Cd4 Hg2 S3 Se3 (Pmm2, No. 25), P dopant on a Se site (site 1 of 3), site fraction 1/6 by PET-MAD-S 1.6 (machine-learned potential) => substitutional energy 2.0 eV
Bi1 Ca2 O4 (Fd-3m, No. 227), neutral Bi vacancy, 56-site supercell, all Δμ = 0 relative to the elemental phases by PBEsol+D3(BJ) (remark: doubtful: it includes the strain energy of another functional's geometry) => formation enthalpy 7.0 eV
Ge2 N4 Sn1 (I-42d, No. 122), neutral N vacancy, calculated in a cell of 28 atoms by r2SCAN+rVV10 => net spin magnetic moment per cell 1 Bohr magnetons, maximum atom-resolved spin moment 0.090 Bohr magnetons
C5 Cr2 Hf2 Nb1 (R3m, No. 160), neutral Hf vacancy (site 2 of 2), 40-site supercell, all Δμ = 0 relative to the elemental phases by r²SCAN => formation enthalpy 8.0 eV
Y4Mn3Re3Ni2Si8 (I-42m) by vdW-DF2 => net spin moment 0.3 μ_B/atom
Se5 Te1 Y5(100) surface (C2/m, No. 12), 12.2 Å slab by r2SCAN+SOC => electronic DOS in a window of about ±0.2 eV centered on the Fermi energy 0.398 states/eV per atom
IrSn2 (Fm-3m), Li substituting for Sn, 1 in 16 by TPSS => electronic DOS in a window of about ±0.4 eV centered on the Fermi energy 0.488 states/eV per atom
Mg1 S1 Se3 Te2 Zn5 (Pm, No. 6) by LDA (remark: doubtful: it includes the strain energy of another functional's geometry) => E_f -0.6 eV/atom
Ag1 La1 Zn2 (Pnma, No. 62) by SevenNet-l3i5 (machine-learned potential) => atomic volume 22 Å³ per atom
SrCaZnPAs (Cmc21), neutral Zn-on-P antisite, 30-atom cell by r²SCAN => average outward movement of the atoms coordinating the defect site 0.049 angstrom, maximum host-atom displacement Δr_max 0.151 angstrom
Hf2Pt3Pd, (110) film, about 7 Å thick, with Au for the outermost Pd by PBEsol => electron work function 4.6 eV
Cd1 P1 Pt5 (P4/mmm, No. 123), neutral antisite P on the Pt sublattice (11-fold site), 28-site supercell, all Δμ = 0 relative to the elemental phases by HSE06 (remark: doubtful: it includes the strain energy of another functional's geometry) => formation enthalpy 1.0 eV